## hexagonal zirconium (space group No. 194), Zn diffusing by the vacancy mechanism, on Zr's site, paired with a vacancy of Zr
DFT-r2SCAN results
magnetic moment of Zn at the transition state: 0 μ_B
relaxation volume at the saddle point: -15.7 Å³
shortest Zn–Zr separation in the transition-state geometry: 2.76 Å